Within PBE0-D3(BJ) on r2SCAN+rVV10 geometries, one Kr atom in bond-switching model of amorphous SiO2 at normal density (at one cell's bottleneck, in a ring of 8 Si and 8 O atoms, centred 2.04 Å from the nearest atom of the undisturbed glass, closest contact Kr to O 2.70 Å) (remark: the same calculation in r2SCAN+rVV10 missed its lab check on average over such films; the glass is a bond-switching model) is found to have a barrier to permeation (highest point of the easiest path through the glass, relative to the free gas) of 1.73 eV and a barrier to diffusion (highest point of the easiest path through the glass, relative to the lowest site) of 2.00 eV.

One He atom in porous organosilicate glass (SiCOH) with a CH3:Si ratio of 2:3 (Si27C18O45H54 model) (at one cell's bottleneck, centred 2.55 Å from the nearest atom of the undisturbed glass, closest contact He to H 2.63 Å) was studied in rev-vdW-DF2 on r2SCAN+rVV10 geometries (remark: not checked against measurements; the glass is a bond-switching model), where its barrier to permeation (highest point of the easiest path through the glass, relative to the free gas) equals -0.02 eV and its barrier to diffusion (highest point of the easiest path through the glass, relative to the lowest site) equals 0.02 eV.

Within r2SCAN on r2SCAN+rVV10 geometries, one H2O molecule in a-C:H (36 at.% H, C96H54) (at one cell's bottleneck, in a ring of 28 C atoms, centred 1.41 Å from the nearest atom of the undisturbed glass, closest contact H to C 1.91 Å) (remark: not checked against measurements; the glass is a bond-switching model; for the intact gas, which may also react with the glass) is found to have a barrier to permeation (highest point of the easiest path through the glass, relative to the free gas) of 1.18 eV and a barrier to diffusion (highest point of the easiest path through the glass, relative to the lowest site) of 1.39 eV.

One He atom in a-Si4O5N2 (at one cell's bottleneck, in a ring of 8 Si, 3 N and 5 O atoms, centred 1.98 Å from the nearest atom of the undisturbed glass, closest contact He to O 2.21 Å) was studied in rev-vdW-DF2 on r2SCAN+rVV10 geometries (remark: not checked against measurements; a learned potential made the glass), where its barrier to permeation (highest point of the easiest path through the glass, relative to the free gas) equals 0.51 eV and its barrier to diffusion (highest point of the easiest path through the glass, relative to the lowest site) equals 0.54 eV.